Simulation summary

| compound | space group | system | measured | theory | remark | result |
|---|---|---|---|---|---|---|
| hcp Ag | #194 | (0001) facet, 9.6-Å-thick slab | - | DFT-PBEsol | - | density of states within about 0.2 eV of the Fermi energy 0.311 states/eV per atom |
| ilmenite-type LiNbO3 | R-3 | - | LiNbO3 (trigonal, R3c): band gap = 4.0 eV | DFT (r2SCAN) | - | theoretical Eg 4.44 eV |
| TiNbInC | #187 | - | - | DFT-PBE | - | unit-cell edge length a 3.144 Å; c lattice constant 14.47 Å |
| HfPtSi₂ | #26 | - | - | DFT (LDA) | doubtful: it includes the strain energy of another functional's geometry | formation enthalpy -0.63 eV/atom |
| willemite-II Si₃N₄ | - | Al_Si, 16.7% Al-doped | - | BLYP | - | net spin magnetization integrated over the cell 1 μB; maximum spin magnetic moment on a single atom 0.105 μB |
| CaCO₃ | #62 | - | - | DFT-PBE | - | conduction-band effective mass 1.40 mₑ |
| W₂Mo₂S₃Se₅ | #156 | - | - | TASK | - | theoretical largest energy gap near the Fermi level 0.723 eV; theoretical HOMO-LUMO gap 0.723 eV |
| CoNiGeSi | #4 | (100) facet, 9.1-Å-thick slab | - | SevenNet-l3i5 (machine-learned potential) | - | surface formation energy 0.71 J m⁻² |
| ordered Sn₀.₅Ge₀.₅Se | - | sheet | - | hybrid DFT (HSE06) | doubtful | EA 3.45 eV |
| CdHg₂Zn₂Te₅ | #44 | - | - | hybrid DFT (HSE06) | doubtful: it includes the strain energy of another functional's geometry | ΔH_mix relative to Cd₃Zn₂Te₅ (Imm2) and Hg₃Zn₂Te₅ (Imm2) 0.722 meV atom⁻¹ |
| Li₂Ag₅ | #12 | (100) facet, 14.6-Å-thick slab | - | PET-OMAD-S (machine-learned potential) | - | surface formation energy 0.98 J m⁻² |
| InGaS2 | P-3m1 | - | - | PBE+D3 | - | theoretical lowest direct bandgap 1.004 eV |